{"formula": "Li16Zn8Al16Se37S2", "sg": "P1, no. 1", "xc": "r²SCAN+rVV10", "energy above competing phases [meV/atom]": 39}
{"formula": "Ac3Ta3N8", "sg": "P4/mbm, no. 127", "xc": "DFT (r2SCAN)", "energy above competing phases [meV/atom]": -70, "states at Fermi level [per eV per atom]": 0.09}
{"formula": "Si39C41", "sg": "P1, no. 1", "xc": "DFT (r2SCAN)", "energy above competing phases [meV/atom]": 40}
{"formula": "ScTi3Sn7SbO16", "sg": "P1, no. 1", "xc": "DFT (r2SCAN)", "remark": "with spin-orbit coupling", "energy above competing phases [meV/atom]": 51}
{"formula": "TlGa25SbAs25", "sg": "R3", "xc": "r²SCANh", "energy above competing phases [meV/atom]": 21}
{"formula": "MnRh2Ga2Al2", "sg": "R-3m", "xc": "DFT (r2SCAN)", "energy above competing phases [meV/atom]": 69, "cohesive energy [eV/atom]": 4.53, "states at Fermi level [per eV per atom]": 0.31}
{"formula": "Rh2Ir2Si3As", "sg": "P2_1/c, no. 14", "xc": "DFT (r2SCAN)", "energy above competing phases [meV/atom]": 22}
{"formula": "ZnGa2Cl4", "sg": "P2_1/c, no. 14", "xc": "r²SCAN+rVV10", "energy above competing phases [meV/atom]": 119}
{"formula": "rhodium vanadate", "sg": "P2_1, no. 4", "xc": "r²SCAN+U", "energy above competing phases [meV/atom]": -22}
{"formula": "LiGdGe30Te24Se8", "sg": "Cm, no. 8", "xc": "r²SCAN+rVV10", "energy above competing phases [meV/atom]": 63}
{"formula": "Al9O12(AsO4)", "sg": "P2_1, no. 4", "xc": "DFT (r2SCAN)", "energy above competing phases [meV/atom]": 29}
{"formula": "Mo2AlB2", "sg": "Pmmn, no. 59", "xc": "DFT (r2SCAN)", "energy above competing phases [meV/atom]": 11, "states at Fermi level [per eV per atom]": 0.28}
{"formula": "RbIr4Al3Sb", "sg": "P4/nmm, no. 129", "xc": "r²SCAN+rVV10", "remark": "with spin-orbit coupling", "energy above competing phases [meV/atom]": 33}
{"formula": "Y2In4O9", "sg": "P6_3cm, no. 185", "xc": "DFT (r2SCAN)", "energy above competing phases [meV/atom]": 47}
{"formula": "CsLiZn12Al2", "sg": "Amm2, no. 38", "xc": "r²SCAN+rVV10", "energy above competing phases [meV/atom]": 44, "states at Fermi level [per eV per atom]": 0.24}
{"formula": "ScAu2Al", "sg": "Fm-3m, no. 225", "xc": "DFT (r2SCAN)", "remark": "with spin-orbit coupling", "energy above competing phases [meV/atom]": 41}
{"formula": "NaAgBeSiS4", "sg": "I-4, no. 82", "xc": "DFT (r2SCAN)", "energy above competing phases [meV/atom]": 38, "cohesive energy [eV/atom]": 3.93}
{"formula": "Ca4LaIr2ICl", "sg": "I4/mcm, no. 140", "xc": "DFT (r2SCAN)", "energy above competing phases [meV/atom]": 75}
{"formula": "Be7HgPo6Te2", "sg": "C2, no. 5", "xc": "DFT (r2SCAN)", "remark": "with spin-orbit coupling", "energy above competing phases [meV/atom]": 31}
{"formula": "Hg4Ti2Te3S", "sg": "P-3m1, no. 164", "xc": "DFT (r2SCAN)", "energy above competing phases [meV/atom]": 54, "cohesive energy [eV/atom]": 2.67, "states at Fermi level [per eV per atom]": 0.34}
{"formula": "Zr4Ge3Si5", "sg": "Amm2", "xc": "DFT (r2SCAN)", "energy above competing phases [meV/atom]": 8, "cohesive energy [eV/atom]": 5.46, "states at Fermi level [per eV per atom]": 0.22}
{"formula": "La2Be31Si2", "sg": "P-3, no. 147", "xc": "DFT (r2SCAN)", "energy above competing phases [meV/atom]": 42, "states at Fermi level [per eV per atom]": 0.16}
{"formula": "Ti12Rh8Au5", "sg": "I4/mmm, no. 139", "xc": "DFT (r2SCAN)", "remark": "with spin-orbit coupling", "energy above competing phases [meV/atom]": 41}
{"formula": "Hf5Pt2Cu3In3Sn2", "sg": "R3m, no. 160", "xc": "r²SCAN+rVV10", "energy above competing phases [meV/atom]": 35, "cohesive energy [eV/atom]": 5.42}